Neutral antisite Mo on the Zr sublattice (MoZr) in Zr2MoAu [P4/mmm, #123] (32-atom cell) was studied in HSE06, where its density of states within about 0.4 eV of the Fermi level equals 0.621 states/eV per atom.
P substituting for C (site 1 of 3) in Ta4Nb2C3 [P3m1] (1 in 12) was studied in PBEsol, where its density of states within about 0.4 eV of the Fermi level equals 0.379 states/eV per atom.
MnSnS3 [P21/m, #11] was studied in r²SCAN+rVV10, where its density of states within about 0.4 eV of the Fermi level equals 0.239 states/eV per atom, its spin polarisation near the Fermi level equals -13.41 % and its largest spin moment on one atom equals 4.151 μB.
Within mBEEF, CaTaNbRu3 [I4/mmm] is found to have a density of states within about 0.4 eV of the Fermi level of 0.559 states/eV per atom and an energy of mixing from CaNb2Ru3 and CaTa2Ru3 in the P4/mmm structure of 0.016 meV/atom.